## strontium gallium aluminum germanide Sr2GaAl2Ge (space group #25)
PET-OMat-S (machine-learned potential) results
G_H: 35.50 GPa
Hill Young's modulus E_H: 83.99 GPa

## sodium tantalum niobium oxide Na2TaNbO6 (space group #148)
SevenNet-l3i5 (machine-learned potential) results
G_H: 54.51 GPa
Hill Young's modulus E_H: 143.3 GPa
elastic constant C11: 235.5 GPa
elastic constant C12: 69.04 GPa
elastic constant C13: 82.49 GPa
elastic constant C33: 222.9 GPa

## ZrGeO4 (space group Cmmm)
MACE-MPA-0 (machine-learned potential) results
G_H: 96.32 GPa
Hill Young's modulus E_H: 248.3 GPa
Poisson's ratio from the Hill-averaged bulk and shear moduli: 0.289
longitudinal acoustic velocity (polycrystalline average): 7.706 km s⁻¹
shear sound speed (polycrystalline): 4.197 km s⁻¹
θ_D^el: 616.9 K

## Cd5Hg2S7 (space group R3m)
Stillinger-Weber (force field) results
G_H: 36.00 GPa
Hill Young's modulus E_H: 90.76 GPa
elastic constant C11: 114.4 GPa
elastic constant C12: 38.73 GPa
elastic constant C13: 35.85 GPa
elastic constant C33: 118.7 GPa